## O vacancy in the near-interface region of a SiO2/Si3N4 heterostructure, 0.2 Å into the amorphous Si3N4 from interface 1, at a site bonded to 2 Si
hybrid DFT (HSE06) results
remark: one site in one model; one charge is only metastable; the glass itself may hold the carrier; the defect moves or rebonds away from this site; this method missed its lab check; includes rebonding
ε_vert(+1→0) − E_VBM(a-Si3N4): 3.32 eV
Franck-Condon shift in the final state of the +1 → 0 charge transition: 4.13 eV
mass-weighted structural difference between the equilibrium geometries in charge states +1 and 0: 20.6 amu^½ Å

## one H trapped in an O vacancy in amorphous InGaZnO4, mean over 7 sites with 1 In + 1 Ga + 1 Zn around the site
hybrid DFT (HSE06) results
remark: a learned potential made the glass; not checked against measurements; in r2SCAN it would probably ionise first at some sites
lowest activation energy for one-step transfer of H from metal to oxygen forming OH, charge +1: 1.32 eV

## Si(100)-2×1 surface saturated with H–Si–Si–OH dimers, all oriented the same way within a row, C atom (in a molecule with no bond to the surface; bonded to 2 O and C) of intact adsorbed acetic acid, coverage 0.85 per nm²
HSE06 ΔSCF on r2SCAN+rVV10 geometries results
remark: at best metastable, as a reacted form is lower; less sure, as electrons probably drifted into a level that the hole pulls down; a charge-transfer final state, so the main line may lie higher
C 1s BE (vs. E_vac of the adsorbate-free surface, one-point calibration to experiment): 293.26 eV

## Ni(CO)3···NH3 precursor complex on the gas-phase oxidative-addition pathway to NiH(NH2)(CO)3, singlet
r2SCAN-D4//ωB97X-D3(BJ) results
remark: not checked against measurements
enthalpy relative to the separated reactants at 298 K: -76.2 kJ/mol

## gas-phase dissociation SbH2(NMe2) → SbH2 + NMe2
ωB97M-V//ωB97X-D3(BJ) results
remark: not checked against measurements
bond strength (BDE, 0 K): 2.01 eV

## beta-Si3N4, arsenic substituting for nitrogen, on the 6h site with 3 Si neighbours at a mean 1.74 Å, with the pure elements as reservoirs
hybrid DFT (HSE06) results
remark: not checked against measurements
defect formation energy at mid-gap: 5.95 eV
most stable charge state with the Fermi level at midgap: 0.00 e
defect formation energy ΔH_D,q (q = +2, E_F = E_V): 4.05 eV
defect formation energy ΔH_D,q (q = 0, E_F = E_V): 5.95 eV
defect formation energy ΔH_D,q (q = -2, E_F = E_V): 15.78 eV

## tetragonal Li4RhH5 (I4/mmm), r2SCAN structure
r2SCAN with spin–orbit coupling + Boltzmann transport with a constant mean free path results
remark: the same calculation in r2SCAN missed its lab check
effective carrier density derived from the magnitude of the averaged Hall coefficient at 295 K: 2.94 ×10²² cm⁻³
Hall mobility per nm of mean free path at 295 K: 1.17 cm² V⁻¹ s⁻¹

## pristine Mo(110), reaction InMe3 → InMe2* + Me* (InMe3 = trimethylindium) at a full inhibitor layer of aniline (bound by aniline → C6H6N* + ½ H2; 2.6 per nm²), 1.54 nm² cell
optB88-vdW//r2SCAN+rVV10 results
remark: not checked against measurements; an unconfirmed saddle
transition-state energy relative to the separated reactants: 1.16 eV

## non-crystalline In-Zn oxide of metal composition In:Zn = 1:1, In atom (neighbours O at 2.08, 2.10, 2.13, 2.17 and 2.21 Å; nearest metal In at 3.23 Å; 4.84 Å from the defect) at an O vacancy (charge +1; the missing O was bonded to 2 In and 1 Zn; nearest metals In at 2.0 Å, Zn at 2.1 Å, In at 2.3 Å, In at 3.1 Å and Zn at 3.8 Å)
DFT (r2SCAN) results
remark: a learned potential made the glass; it may ionize in a larger cell; this form is never the stable one in HSE06
s-orbital spin population in the atom's PAW sphere: 0.002 electrons
on-site p spin magnetisation within the PAW radius: 0.001 electrons
d component of the site-projected spin magnetisation (PAW sphere): 0.001 electrons

## a-SiO2 (4.1 OH/nm²), reaction [C4H9O3P]H* + HfCl4 → [C4H9O3P]HfCl3* + HCl at a full inhibitor layer of butylphosphonic acid (bound by BuPO3H2 + OH* → PC4H10O3* + H2O; 3.4 per nm²), 1.45 nm² cell
optB88-vdW//r2SCAN+rVV10 results
remark: not checked against measurements; an unconfirmed saddle; one patch of a glass that a learned potential made; the slab has a lower form
transition-state energy relative to the separated reactants: -1.16 eV
activation barrier relative to the adsorbed state: 0.80 eV

## gaseous SiCl3(O2CH), name: trichloro(formato)silane
r2SCAN-D4//ωB97X-D3(BJ) results
remark: not checked against measurements
ionisation energy (vertical): 10.67 eV
adiabatic ionization energy: 10.23 eV
adiabatic electron affinity (AEA): 0.94 eV
vertical detachment energy of the anion: 3.18 eV

## vacuum-separated ZrO2 (111) slab containing 5 cation planes and constructed from the non-centrosymmetric orthorhombic structure (space group Pca2_1), polar axis c, with 4 × (O replaced by NH) on each face per 46 Å² cell
r2SCAN+rVV10 results
remark: not checked against measurements
separation of cation layers 1 and 2 (layer 1 at the face with positive polarization charge): 2.913 Å
separation of cation layers 2 and 3 (layer 1 at the face with positive polarization charge): 2.987 Å
separation of cation layers 3 and 4 (layer 1 at the face with positive polarization charge): 2.983 Å
separation of cation layers 4 and 5 (layer 1 at the face with positive polarization charge): 2.877 Å

## isolated Co⁰–Sr⁰ atom pair, lowest electronic state found
scalar-relativistic r2SCAN results
E_HOMO at R = 0.25 Å: -3.01 eV
E_HOMO at R = 0.3 Å: -3.82 eV
E_HOMO at R = 0.35 Å: -4.49 eV
E_HOMO at R = 0.4 Å: -5.11 eV
E_HOMO at R = 0.45 Å: -5.03 eV
E_HOMO at R = 0.5 Å: -3.83 eV

## gas-phase reaction W(OEt)6 + H2O → W(OH)(OEt)5 + EtOH
ωB97M(2)//PBE0-D3(BJ) results
remark: not checked against measurements
enthalpy of reaction at 298 K: 19.3 kJ/mol

## ilmenite-type SmAlO3, stress-free
DFT-PBEsol results
remark: not checked against measurements; the ilmenite-type cell's phonons weren't tested
total energy with respect to the perovskite phase: 1189.0 meV per formula unit

## gaseous Ir(NH2)2, name: diamidoiridium
ωB97X-D3(BJ) results
zero-point energy E_ZP: 1.436 eV
min. harmonic vib. freq.: 63 cm⁻¹
highest harmonic vibrational frequency: 3618 cm⁻¹